Calculated properties

formula	symmetry	system	method	result
NbAl5	P6322, No. 182	-	DFT-PBEsol	mean atomic volume 16.1 Å3/atom
Ti4CN	I-4m2	-	PET-OMAD-S (machine-learned potential)	mean atomic volume 12.7 Å3/atom
Al3Ga3P2As2Sb2	Pm, No. 6	(1+1) SL	DFT-PBEsol	D_calc 4.319 g/cm3; average nearest-neighbor distance 2.441 angstrom; length of lattice vector a 7.037 angstrom; lattice parameter b 4.073 angstrom; unit-cell edge length c 10.00 angstrom; angle between the a and c axes of the conventional cell 90.10 °
Hf2S2TeSe	P3m1, No. 156	(1+1) SL	PBE+D3(BJ)	mean atomic volume 23.9 Å3/atom